Task: estimate the r2SCAN+D3(BJ) result for InAlTe3 (space group C2/m).
Answer: average Te-site bond length (first coordination sphere) 2.797 Å

Q: What does r2SCAN meta-GGA give for BaTe3 (barium tritelluride) (space group C2/m)?
A: The average Te-site bond length (first coordination sphere) is 2.997 Å.

Q: What does r2SCAN+D3(BJ) give for ordered Al0.25In0.75Te2 (space group Cm)?
A: The average Te-site bond length (first coordination sphere) is 2.838 Å.

Task: estimate the DFT (PBEsol) result for As2Te5 (space group Fdd2) (remark: doubtful: the result may have an error that comes from the set-up or the analysis).
Answer: average Te-site bond length (first coordination sphere) 2.682 Å

Task: estimate the r2SCAN meta-GGA result for MgBe2Te3 (space group Cc).
Answer: average Te-site bond length (first coordination sphere) 2.512 Å

Q: What does r2SCAN meta-GGA give for CsHTe (space group P2_1/m)?
A: The average Te-site bond length (first coordination sphere) is 1.667 Å.

Q: What does r2SCAN meta-GGA give for Ge2BiSbTe5 (space group Cm)?
A: The average Te-site bond length (first coordination sphere) is 3.094 Å.

Q: What does r2SCAN meta-GGA give for Bi3SbO2Te4 (space group Cm)?
A: The average Te-site bond length (first coordination sphere) is 3.327 Å.

Q: What does DFT (PBEsol) give for Cu2HfTe3 (space group P2_1/m)?
A: The average Te-site bond length (first coordination sphere) is 2.632 Å.